Calculated properties

With DD-PBE0 on HSE06 geometries, we obtain for H_{i}–N_{O} in θ-Al2O3 [C2/m] (charge -1, spin 1/2, on the O site with 3 Al at a mean 1.83 Å, about Cs symmetry, nucleus: Al with 6 O at 1.82 to 2.01 Å, 4.1 Å from the atom with the most spin, mean of 2 alike) (remark: this charge is never the stable one; the isotropic part lacks core polarization) an isotropic component of the aluminum-27 hyperfine interaction of 35.7 MHz and a ²⁷Al anisotropic hyperfine constant b (A∥ = a + 2b) of 1.34 MHz. With DD-PBE0 on HSE06 geometries, we obtain for the point defect Ag_{Al} in wurtzite AlN [P6_3mc] (charge +1, spin 3/2, about C3v symmetry, nucleus: Al with 4 N at 1.87 to 1.90 Å, 3.13 Å from the atom with the most spin, mean of 3 alike) (remark: the isotropic part lacks core polarization) an isotropic component of the aluminum-27 hyperfine interaction of -4.73 MHz and a ²⁷Al anisotropic hyperfine constant b (A∥ = a + 2b) of 0.43 MHz.